| Compound | Space group | System | Functional | Remark | Result |
|---|---|---|---|---|---|
| dinickel silicide | #62 | solute Nb atoms, rich limits set by the pure elements or spontaneous vacancies, ignoring other compounds | optB86b-vdW on r²SCAN geometries | not checked against measurements; the whole cell distorts, so it may depend on the cell's size; this route is in doubt | Q$_{int}$ (equilibrium, Ni-rich, from the most stable site) 4.86 eV; Q$_{int}$ (equilibrium, Si-rich, from the most stable site) 4.90 eV |
| an extra N atom in amorphous Ru70Ta30 | - | in one cell, at the highest saddle of the easiest endless path, with nearby atoms Ru 1.99, Ru 2.07, Ru 2.07, Ta 2.09, Ta 2.09, Ta 2.66 Å away, without zero-point energy | r²SCAN | not checked against measurements; for H in metallic glasses such barriers are mostly above the measured ones; a learned potential made the glass | per-atom activation energy of the permeation coefficient with N$_2$ gas as the reference state 0.29 eV; activation energy for diffusion Q$_d$ 1.77 eV |
| wurtzite AlN | P63mc | Ga on Al's site next to a vacancy of Al, charge -1, spin 1, about C1 symmetry, nucleus: Ga with 4 N at 1.91 to 1.95 Å, part of the defect, 3.78 Å from the atom with the most spin | HSE06 | - | nuclear quadrupole coupling constant (NQCC) of gallium-69 -11.0 MHz; electric field gradient asymmetry parameter 0.69; Voronoi spin population of the atom -0.002 electrons; PAW-sphere s spin population of the atom -0.005 electrons; atomic p spin population ρ$_p$ (PAW sphere) -0.010 electrons; d-orbital spin population in the atom's PAW sphere 0.010 electrons |
| otherwise hydrogen-terminated Si(001)-2×1 surface | - | reaction CH3* + H* → CH4(g) (recombinative desorption) at facing atoms of two dimer rows (Si-CH3 and Ge-H), 2.36 nm² cell | HSE06-D3(BJ)//r²SCAN+rVV10 | its k-points omit Γ, so the gap may be too wide | E$_{LUMO}$ − E$_{vac}$ of the slab after reaction, with any gaseous byproduct removed -3.91 eV |
| monoclinic hafnia | #14 | indium incorporated on the hafnium sublattice next to tantalum incorporated on the hafnium sublattice, in its lowest form at each charge | HSEsol | not checked against measurements | relaxation volume at charge -1, Fermi level at the top of the valence band 3.6 Å3; relaxation volume at charge -1, Fermi level at the bottom of the conduction band 1.8 Å3 |
| unsupported (100) nanosheet comprising 8 cationic layers of t-Hf$_{0.5}$Zr$_{0.5}$O$_2$ (P42/nmc) | - | indexed on a 3.6 × 3.6 × 5.2 Å cell, Hf and Zr in alternate planes, with 3 HCl taken up on each face per 37 Å² cell | r²SCAN on r²SCAN+rVV10 geometries | not checked against measurements; the bare film is only metastable | E$_{ads}$ per HCl on the clean slab (negative if exothermic) -1.531 eV |
| gaseous S(OiPr)2⁻ | - | doublet, anion of: diisopropoxosulfur | ωB97X-D3(BJ) | - | central atom–ligand distance d(S–O) 1.862 Å; angle between two S–O bonds 160 degrees |
| amorphous In-Ga oxide (In:Ga = 1:5) | - | O atom (bonded to 1 In and 2 Ga at 1.83 to 2.11 Å), defect-free, quenched sample 5 | r²SCAN with semicore states | such values missed their lab check; a learned potential made the glass | C_Q (e²qQ/h) of ¹⁷O 4.94 MHz |
| InAl$_3$P$_4$ | #215 | boron interstitial, an ordered alloy | r²SCAN with HSE06 band edges | a lower state may be missing; an unsure finite-size correction; a charge may not be stable; the host's gap may be too narrow | (3+/2+) level relative to the valence band maximum 0.41 eV; (3+/2+) level's depth below the conduction band minimum 1.99 eV |
| L12 Al$_3$Sc Σ5 (310)[001] STGB containing Mg substituted for Al | - | 0.95 solute atoms per nm² | r²SCAN + Landauer transport | this method missed its lab check on pure metals' clean boundaries; may not be converged | added area-specific resistance vs. the undoped boundary 0 fΩ m²; specific resistance 1.79 fΩ m²; mean electron reflection probability 50.9 %; areal Landauer conductance 0.2845 ×10¹⁵ S/m² |
| S/W(110) with 4.7 S atoms nm⁻² adsorbed on the originally clean surface | - | 0.85 nm² cell | r²SCAN+rVV10 | - | back-bond scission count per cell 0 |
| amorphous gallium zinc oxide with an atomic Ga:Zn ratio of 5:1 | - | Ga atom (bonded to 4 O; to 5 O without the defect; 2.44 Å from the defect) at an O vacancy holding two H (charge 0; as two H on metals; the missing O was bonded to 3 Ga; nearest metals Ga at 1.9 Å, Ga at 2.1 Å, Ga at 2.6 Å, Ga at 3.0 Å and Ga at 3.4 Å) | HSE06 on r²SCAN geometries | such values missed their lab check; a learned potential made the glass | gallium-71 quadrupolar coupling C_Q -21.7 MHz |
| (CH$_3$)$_3$CNH$_2$/Rh(111) precovered with hfac at a density of 1.3 nm⁻² | - | 1.57 nm² cell, hfac: hexafluoroacetylacetonate | optB88-vdW//rev-vdW-DF2 | the same calculation in rev-vdW-DF2 missed its lab check on clean surfaces; the clean surface's cell may differ in width | change in adsorbate binding energy from the clean surface (positive = weakened, negative = strengthened) -0.50 eV |
| TaN | P-62m | La on Ta's site, the lowest of the inequivalent sites, rich limits set by the pure elements or spontaneous vacancies, ignoring other compounds | optB86b-vdW on r²SCAN geometries | not checked against measurements; may not be converged with the cell's size | dissolution energy of La from bulk La (Ta-rich) 1.68 eV; dissolution energy of La from bulk La (N-rich) -1.00 eV |
| 4H-SiC | P63mc | Pt on Si's site, 4H polytype, charge +1, spin 1/2, on the hexagonal site of Si, about Cs symmetry, nucleus: Si with 4 C at 1.87 to 1.88 Å, 3.14 Å from the atom with the most spin, mean of 2 alike | r²SCAN on HSE06 geometries | the isotropic part lacks core polarization | ²⁹Si isotropic hyperfine coupling constant -16.8 MHz; A$_{dip}$(²⁹Si) (A∥ = A$_{iso}$ + 2A_dip) -1.59 MHz |
| a shorted capacitor of polar (Pca21) HfO2 (111) between Ru(0001) electrodes | - | 6 cation planes thick, hcp Ru strained to fit the film, abrupt single-domain model, polarization counted from cubic fluorite, polarized from bottom to top, with one O vacancy just above cation plane 4 from the bottom (by its place in the cubic fluorite), on a site that is threefold in the bulk, one per 45 Å², neutral cell | RPBE on r²SCAN+rVV10 geometries | not checked against measurements; the defect may be spread over several sites; includes a change in the film far from the defect | formation energy of a vacancy with respect to O$_2$ at 0 K, without correction 5.94 eV |
| lone Ti ad-atom on Re(0001) | - | - | r²SCAN+rVV10 | this method missed its lab check on metal adatoms | E$_{ads}$ (vs. isolated atom, negative = bound) -5.224 eV |
| cubic Y2O3 | Ia-3 | Bi on Y's site, on the Y site with 6 O neighbours at a mean 2.28 Å, net spin 1 μB at charge -3 and 0 μB at charge -4 | r²SCAN | one charge is never the lowest (negative U); it has rearranged away from the named sites; the same atoms are lower as another defect; such values missed their lab check | structural relaxation energy of the q = -3 state from the atomic positions of the q = -4 state 0.97 eV; electron–phonon coupling strength (Huang–Rhys factor) in charge state -3, from the geometry of charge state -4 34; effective harmonic phonon energy of the q = -3 potential energy curve in the -3/-4 configuration coordinate diagram 23 meV; structural relaxation energy of the q = -4 state from the atomic positions of the q = -3 state 1.02 eV; electron–phonon coupling strength (Huang–Rhys factor) in charge state -4, from the geometry of charge state -3 35; effective harmonic phonon energy of the q = -4 potential energy curve in the -3/-4 configuration coordinate diagram 23 meV |
| cubic zinc(II) selenide | - | aluminum incorporated on the zinc sublattice next to lithium incorporated on the zinc sublattice, charge 0, Cs symmetry, local vibrational mode: the 2nd highest of 6 | r²SCAN | - | kinetic energy distribution (KED) fraction for the Li atom in the defect 0.94; fraction of the mode's kinetic energy on a Se atom 2.46 Å from the defect's Li atom (larger fraction of 2 such atoms) 0.03; lower of the kinetic energy distribution (KED) fractions for the 2 selenium atoms 2.46 Å from the defect's lithium 0.03; tilt of the defect Li atom's oscillation direction away from ⟨110⟩ 2 degrees |
| zinc-blende gallium(III) arsenide | - | silicon incorporated on the arsenic sublattice next to a lithium interstitial, charge 0, C3v symmetry, local vibrational mode: the highest of 4, shared by the defect's Si and Li | HSE06 at r²SCAN's lattice | - | harmonic frequency calculated in the 64-atom host supercell with one k-point 474 cm⁻¹ |
| amorphous indium zinc oxide with an atomic In:Zn ratio of 1:3 | - | H atom (neighbours Zn at 1.55 Å (which has 3 O), Zn at 1.74 Å (3 O); nearest O at 2.37 and 2.41 Å) at an O vacancy with one H 3.5 Å away (charge -1; as H on metal; the missing O was bonded to 1 In and 3 Zn; the metals nearest to the vacant site are Zn at 1.5 Å, Zn at 2.0 Å, Zn at 2.1 Å, In at 2.1 Å and In at 3.5 Å) | HSE06 on r²SCAN geometries | such values missed their lab check, which had only other elements; a learned potential made the glass; it may ionize in a larger cell; metals trap two of the electrons, and in HSE06 such forms are almost never as stable as charge +1 | ²H QCC (C_Q) 0.066 MHz; quadrupolar asymmetry parameter η$_Q$ 0.50 |
| Zr in place of one Ru atom 2.1 Å below the Al/Ru-terminated RuAl(110) surface | - | - | rev-vdW-DF2 | this method missed its lab check on pure metals | substitution energy E$_{sub}$ (Zr on the Ru site, elemental solid reference states) -0.67 eV; segregation energy ΔE$_{seg}$ referenced to a like site 4.2 Å beneath the surface (negative values favour this site) -0.99 eV |
| Ru(acac)3* ⟶ Ru(CH$_3$C(O)CHC(CH$_2$)O)(acac)2* + H* over Ru(0001) at a precoverage of 13.2 Al nm⁻² | - | 1.59 nm² cell, acac: acetylacetonate | harmonic transition-state theory on rev-vdW-DF2 | this method missed its lab check on clean surfaces' barriers; the surface itself rearranges; the search may have missed a lower arrangement of the layer; may be too fast, as any rise to the separated fragments isn't counted | log10 k$_{fwd}$ (s⁻¹) at 200 °C 6.9; log10 k$_{fwd}$ (s⁻¹) at 300 °C 7.9; log10 k$_{fwd}$ (s⁻¹) at 400 °C 8.6; log10 of the reactive sticking probability at 300 °C 0.0 |
| threefold-coordinated Ga atom with one dangling bond and three N neighbours, near the interface between SiO$_2$ and the polar faces of GaN | - | 0.7 Å into the GaN from interface 1, the Ga face, (0001), of GaN against SiO2, total charge 0, reaction: among the atoms of Ga-F + H2O, a step that breaks Ga-F, Ga-O and Ga-O and forms Ga-O, Ga-O and Ga-F | RPBE | one path at one site in one model; a more direct path may be much lower; not checked against measurements | E$_a$,fwd 0.26 eV; E$_a$,rev 1.79 eV |